DFT results

With r2SCAN with semicore states, we obtain for an O atom (bonded to 1 In, 1 Ga and 2 Zn at 1.80 to 2.23 Å) in non-crystalline InGaZnO4 formed by cooling at 3 kelvin per picosecond (defect-free quenched configuration #8) (remark: such values missed their lab check; a learned potential made the glass) a ¹⁷O QCC (C_Q) of -2.67 MHz.